{"formula": "Y6Cu2Ag", "sg": "P-62m", "case": "(30-32) surface", "xc": "r²SCAN+rVV10", "remark": "perhaps lowered by a distortion", "surface formation energy [J m⁻²]": 1.29}
{"formula": "Ba₂GaGeP", "sg": "P2₁/m, #11", "case": "(100)-oriented surface", "xc": "r²SCAN", "surface formation energy [J m⁻²]": 0.31}
{"formula": "Fe5Ni6Ge", "sg": "Immm", "case": "(001) surface", "xc": "r²SCAN", "surface formation energy [J m⁻²]": 2.18}
{"formula": "Br₅Li₂Tl", "sg": "Cm, #8", "case": "(010)-oriented surface", "xc": "r²SCAN+rVV10", "surface formation energy [J m⁻²]": 0.22}
{"formula": "As₄Ca₃", "sg": "Fdd2, #43", "case": "(100)-oriented surface", "xc": "r²SCAN+rVV10", "remark": "perhaps lowered by a distortion", "surface formation energy [J m⁻²]": 0.73}
{"formula": "anti-rutile NTi₂", "case": "(310)-oriented surface", "xc": "r²SCAN", "surface formation energy [J m⁻²]": 2.61}
{"formula": "LiAlCl4", "sg": "P-42c", "case": "(101) surface", "xc": "r²SCAN", "surface formation energy [J m⁻²]": 0.11}
{"formula": "LiSb3O8", "sg": "C2/c", "case": "(100) surface", "xc": "r²SCAN", "surface formation energy [J m⁻²]": 1.37}
{"formula": "MgAgAs-type HfNiSn", "case": "(210)-oriented surface, spin-unpolarized", "xc": "r²SCAN+rVV10", "surface formation energy [J m⁻²]": 2.46}
{"formula": "CuRh₃Sr₂", "sg": "R3̄m, #166", "case": "(101̄1)-oriented surface", "xc": "r²SCAN", "surface formation energy [J m⁻²]": 1.11}
{"formula": "Tc₂VZr", "sg": "Fm3̄m, #225", "case": "(331)-oriented surface", "xc": "r²SCAN", "surface formation energy [J m⁻²]": 2.73}
{"formula": "CGaTi₃", "sg": "Cmcm, #63", "case": "(130)-oriented surface", "xc": "r²SCAN", "surface formation energy [J m⁻²]": 2.07}
{"formula": "full-Heusler GeRu₂Ti", "case": "(331)-oriented surface", "xc": "r²SCAN", "surface formation energy [J m⁻²]": 2.74}
{"formula": "Al₂BaGe₂", "sg": "I4/mmm, #139", "case": "(105)-oriented surface", "xc": "r²SCAN", "surface formation energy [J m⁻²]": 0.60}
{"formula": "Ge3Te4", "sg": "R-3m", "case": "(01-15) surface", "xc": "r²SCAN", "surface formation energy [J m⁻²]": 0.17}
{"formula": "CsBiF6", "sg": "R-3", "case": "(10-10) surface", "xc": "r²SCAN", "surface formation energy [J m⁻²]": 0.13}